First-principles data

DD-RSH-CAM gives rhodium at the gallium position (RhGa) in hexagonal gallium(III) nitride an emission width at 300 K (electron capture at charge +1) of 0.57 eV. DD-RSH-CAM predicts that Hf on C's site in 4H-SiC in P63mc (on the 2b site with 4 Si neighbours at a mean 1.88 Å) has an emission width at 300 K (hole capture at charge +1) of 0.38 eV. DD-RSH-CAM predicts that molybdenum at the arsenic position (MoAs) in monoclinic arsenic selenide (4e site, 3-fold Se coordination, ⟨d⟩ = 2.43 Å) (remark: a lower state may be missing) has an emission width at 300 K (electron capture at charge +1) of 0.35 eV. DD-RSH-CAM gives Sc on Sn's site in rutile SnO2 in P42/mnm (remark: a lower state may be missing; this method missed its lab check on levels) an emission width at 300 K (electron capture at charge 0) of 0.72 eV. DD-RSH-CAM predicts that lithium at the aluminum position (LiAl) in α-aluminum oxide has an emission width at 300 K (electron capture at charge -1) of 0.89 eV. DD-RSH-CAM gives Ni on Si's site in Si2ON2 in Cmc21 (remark: this method missed its lab check on levels) an emission width at 300 K (hole capture at charge -2) of 0.80 eV. DFT-HSE06 predicts that yttrium at the magnesium position (YMg) in rutile magnesium fluoride (remark: this method missed its lab check on levels) has an emission width at 300 K (hole capture at charge 0) of 0.76 eV. DFT-HSE06 predicts that bromine at the selenium position (BrSe) in 2H-molybdenum diselenide (remark: this method missed its lab check on levels) has an emission width at 300 K (hole capture at charge 0) of 0.21 eV.